DFT results

Within PET-MAD, by classical dynamics, KNaLi4O3 [I4mm] (element: Li, temperature: 600, vacancies: 2) is found to have a log₁₀ of the lithium self-diffusion coefficient (or its upper limit) from molecular dynamics with a universal machine-learning potential at 600 K with 2% of Li sites vacant of -6.40 cm²/s, a log₁₀ of the MD-simulated 600 K Li ionic conductivity σ (Li vacancy fraction 2%, universal MLIP, may be an upper limit) of -1.13 S/cm and an Arrhenius barrier E_act for Li diffusion at a vacancy fraction of 2% on Li sites, by MD with a universal ML force field of 0.16 eV.